Computed values

compound & space group & case & theory & remark & principal ¹¹B hyperfine value (smallest in size) [MHz] & principal ¹¹B hyperfine value (middle in size) [MHz] & principal ¹¹B hyperfine value (largest in size) [MHz] & core-polarization part of the isotropic ¹¹B hyperfine coupling [MHz] \\
\hline
BN & F-43m & Cr on B's site, charge +1, spin 1, about Td symmetry, nucleus: B with 4 N at 1.55 to 1.57 Å, 4.44 Å from the atom with the most spin, mean of 12 alike & HSE06 & in a test radical the isotropic part was over 25% off the all-electron value & -0.09 & -0.15 & 0.71 & 0.00 \\